{"compound": "gas-phase proton-transfer reaction Sn(CH3O)3Cl + CH3OH → Sn(CH3O)4 + HCl", "method": "ωB97X-D3(BJ)", "activation entropy at 298 K and 1 bar (from separated reactants, singlet path) [J/(mol K)]": -163.8, "zero-point contribution to the activation enthalpy (from separated reactants, singlet path) [kJ/mol]": -7.2}
{"compound": "single Nb atom on free-standing monolayer 1H-MoSe2 with one Se of the top layer substituted by O", "system": "adsorption from the upper side, relaxed", "method": "r2SCAN+rVV10", "remark": "this method missed its lab check", "height above the sheet's mid-plane [Å]": 2.38}
{"compound": "C2H5 adsorbed on Mo(110) precovered with 10.7 F per nm²", "system": "1.12 nm² cell", "method": "optB88-vdW//rev-vdW-DF2", "remark": "the same calculation in rev-vdW-DF2 missed its lab check on clean surfaces; the layer rearranges into a higher form than its reference, and a lower one may exist; the layer has a lower arrangement that the search missed", "formation energy (against CH4(g) and H2(g)) [eV]": 0.86, "change in adsorption energy from the clean surface (positive if weaker) [eV]": 0.37}
{"compound": "clean Si(001)-(2×1) surface", "system": "band of the symmetric N-H stretch of NH2 bonded to Ge (one mode per cell) at the reacting site after the step NH3(g) → NH2* + H* (at neighbouring atoms of two dimers in one row (bare Ge and bare Ge)), in-plane cell area of 2.4 nm²", "method": "DFT (PBEsol)", "remark": "the product may have lower forms", "mean length of the stretching bonds [Å]": 1.025}